compound & space group & case & theory & remark & result \\
\hline
α-aluminium oxide & R-3c & Zr$_{\mathrm{Al}}$–Zn$_{\mathrm{Al}}$, charge +1, spin 1/2, about C1 symmetry, nucleus: O with 3 Al at 1.86 to 2.02 Å, with the most spin & DD-PBE0 on HSE06 geometries & - & isotropic ¹⁷O hyperfine coupling a -54.2 MHz; axial ¹⁷O hyperfine coupling b (A∥ = a + 2b) -115 MHz; quadrupole coupling eQVzz/h of ¹⁷O -12.8 MHz; net spin on the atom (in its Voronoi cell) 0.729 electrons \\
orthorhombic hafnium dioxide (HfO$_{2}$) & Pca2$_{1}$ & Si$_{\mathrm{Hf}}$–C$_{\mathrm{O}}$, charge +1, spin 1/2, on the O site with 4 Hf at a mean 2.18 Å, about C1 symmetry, nucleus: O with 3 Hf at 2.07 to 2.13 Å, 2.67 Å from the atom with the most spin & r2SCAN on HSE06 geometries & the electron may be partly the host's own; in a test radical the isotropic part was over 25% off the all-electron value & isotropic ¹⁷O hyperfine coupling a -22.4 MHz; axial ¹⁷O hyperfine coupling b (A∥ = a + 2b) -5.19 MHz \\
monoclinic zirconium oxide & - & Ta$_{\mathrm{Zr}}$–La$_{\mathrm{Zr}}$, charge +1, spin 1/2, about C1 symmetry, nucleus: O with 3 Zr at 2.06 to 2.16 Å, 2.79 Å from the atom with the most spin & HSE06 hybrid DFT & a lower, rearranged state exists & isotropic ¹⁷O hyperfine coupling a -3.80 MHz; axial ¹⁷O hyperfine coupling b (A∥ = a + 2b) -3.78 MHz; net spin on the atom (in its Voronoi cell) 0.021 electrons; net s spin on the atom (in its PAW sphere) 0.001 electrons; net p spin on the atom (in its PAW sphere) 0.018 electrons \\